Calculations on GaN with an a-Al$_{0.6}$B$_{0.4}$O$_{1.5}$ overlayer with r²SCAN with hybrid band edges (remark: a learned potential made the glass; this method failed a lab check: barrier for electrons) yield an electron barrier of 3.43 eV.
With r²SCAN with HSE06 band edges, we obtain for Ge(111) covered by Ca$_5$Ge$_3$ an electron barrier of 0.627 eV and a hole barrier of 0.0261 eV.
Calculations on an Ag(111) [Fm-3m]/B$_4$C(010) [Cm] stack with r²SCAN+rVV10 with HSE06 band edges (remark: this method failed a lab check: a barrier's change between two metals on one substrate) yield an electron barrier of 2.40 eV and a hole barrier of 1.38 eV.
Calculations on the interface between Bi(0001) and Nb$_2$O$_5$(111) (B-type pentoxide type) with r²SCAN+rVV10 with HSE06 band edges yield an electron barrier of 0.556 eV.